Simulation summary

| Crystal | Symmetry | Case | Functional | Formation energy [eV] |
|---|---|---|---|---|
| Nb<sub>2</sub>Ni<sub>2</sub>Pt<sub>3</sub>Ta<sub>2</sub> | Cmmm, orthorhombic | neutral vacant nickel site (VNi), nickel-rich environment | r²SCAN | 1.85 |
| SrLaNiTaO6 | Pc | neutral O vacancy, O-rich | r2SCAN+U | 6.27 |